unsupported (-111) nanosheet comprising 6 cationic layers of m-HfO$_{2}$ (P21/c), with 2 H2O taken up on each face, doped with 1 La for Hf and 1 interstitial H per 44 Å² cell, dopants in the second cation layer
functional: r2SCAN on r2SCAN+rVV10 geometries
remark: not checked against measurements
solution energy (taking up hexagonal La2O3 and H2O and giving off monoclinic HfO2): 1.042 eV per La

a free-standing (101) film of 6 cation layers cut from tetragonal (P42/nmc) ZrO2, indexed on a 3.6 × 3.6 × 5.2 Å cell, with 2 H2O taken up on each face, doped with 2 La for Zr and 1 O vacancy per 45 Å² cell, dopants in the middle layers
functional: PBEsol on r2SCAN+rVV10 geometries
remark: not checked against measurements
solution energy (taking up hexagonal La2O3 and giving off monoclinic ZrO2): -0.003 eV per La

unsupported (001) nanosheet comprising 6 cationic layers of m-Hf$_{0.5}$Zr$_{0.5}$O$_{2}$ (P21/c), Hf and Zr in alternate planes, 2×1 cell, bare, doped with 1 La for Hf and 1 interstitial H per 53 Å² cell, dopants in the middle layers
functional: r2SCAN+rVV10
remark: not checked against measurements
solution energy (taking up hexagonal La2O3 and H2O and giving off monoclinic HfO2): 0.299 eV per La

7-cation-layer α-Al$_{2}$O$_{3}$(0001) slab (corundum, R-3c) in vacuum, indexed on a 4.8 × 4.8 × 13.0 Å cell, 2×2 cell, bare, doped with 1 La for Al per 78 Å² cell, dopants in the outermost cation layer
functional: r2SCAN on r2SCAN+rVV10 geometries
remark: not checked against measurements
solution energy (taking up hexagonal La2O3 and giving off corundum): -0.203 eV per La
change on doping in the vacuum-level step (face near the dopants minus far face): -1.43 eV